DFT results

Pd$_{2}$CuSn (P2$_{1}$/m, no. 11); PET-MAD-S 1.6 (machine-learned potential); bulk modulus: 123 GPa
Hf$_{3}$CoNi$_{2}$P$_{3}$ (Amm2, no. 38); PET-OMat-S (machine-learned potential); bulk modulus: 179 GPa
Ta$_{2}$NbC$_{3}$ (Pmc2$_{1}$, no. 26); MACE-MPA-0 (machine-learned potential); bulk modulus: 275 GPa
InBSb$_{2}$ (R3m, no. 160); PET-OMAD-S (machine-learned potential); bulk modulus: 56 GPa
MgSiO3 (R32); PBEsol; bulk modulus: 216 GPa; vs observed: MgSiO3 (low-pressure clinoenstatite): bulk modulus = 111.1 GPa (300 K, isothermal)
ordered LiTa$_{0.5}$Nb$_{0.5}$S$_{3}$ (R3, no. 146); SevenNet-0 (machine-learned potential); bulk modulus: 14 GPa
PtCo$_{2}$Si$_{6}$ (P-3m1, no. 164); PET-OMat-S (machine-learned potential); bulk modulus: 146 GPa
half-Heusler lithium zinc phosphide; revPBE; bulk modulus: 61 GPa
K$_{3}$TaNb$_{2}$O$_{9}$ (Cm, no. 8); MACE-MPA-0 (machine-learned potential); bulk modulus: 103 GPa
HfPtSi (Pnma); SevenNet-l3i5 (machine-learned potential); bulk modulus: 189 GPa
half-Heusler LuNiBi (F-43m); PET-OMat-S+D3(BJ) (machine-learned potential); bulk modulus: 91 GPa
TiTaWCo9 (P3m1); PET-OMat-S (machine-learned potential); bulk modulus: 218 GPa
CoIrNi$_{2}$Ge$_{4}$ (Pm, no. 6); MACE-MPA-0 (machine-learned potential); bulk modulus: 139 GPa
tetragonal NbHfPb2O6 (I4mm); MACE-MPA-0 (machine-learned potential); bulk modulus: 111 GPa
IrPtNi2Si4 (Pm); MACE-MPA-0 (machine-learned potential); bulk modulus: 179 GPa
Sn3GePb2 (Imm2); PET-MAD-S 1.6 (machine-learned potential); bulk modulus: 40 GPa